[r2SCAN meta-GGA] CuAl2 in I4/mcm, interstitial Cu (remark: not checked against measurements): migration volume ΔVm along [001] = 2.1 Å³, attempt frequency ν* along the c axis (Vineyard) = 18 THz, magnitude of the imaginary frequency at the saddle point along c = 1.3 THz
[r2SCAN meta-GGA] HfSi₂ (hafnium disilicide) in Cmcm, #63, Hf self-interstitial (Hfᵢ) (remark: not checked against measurements; its lowest form is Hf on Si's site plus Si interstitial; a lower path may exist): migration volume for diffusion along [100] = -2.5 Å³, Vineyard prefactor for migration along a = 49 THz, magnitude of the imaginary frequency at the saddle point for migration along a = 1.5 THz